Simulation summary

## splitting of Rh(C₂H₅)F₅* into co-products RhF₅* and C₂H₅* on the (111) face of rhodium
RPBE//rev-vdW-DF2 results
remark: this method puts whole depositions too far uphill
reaction energy (each species adsorbed separately): 0.12 eV

## the reaction CH2NH2* → CH2NH* + H* on Si-terminated ZrSi2(021) (axes c < a < b)
optB88-vdW//rev-vdW-DF2 results
remark: not checked against measurements
reaction energy (each species adsorbed separately): 0.05 eV

## CH₃NCH₂CHN(CH₂)CH₃* dissociation into CH₃NCH₂CH* and CH₃NCH₂* on the Ni/Si-terminated NiSi(111) surface
RPBE//rev-vdW-DF2 results
remark: not checked against measurements
reaction energy (each species adsorbed separately): -1.52 eV

## adsorbed Si₃H₈ + adsorbed Cl → adsorbed SiH₃SiH₂SiH₂ + adsorbed HCl on Si-terminated NbSi₂(101̄2)
optB88-vdW//rev-vdW-DF2 results
remark: not checked against measurements
reaction energy (each species adsorbed separately): 0.71 eV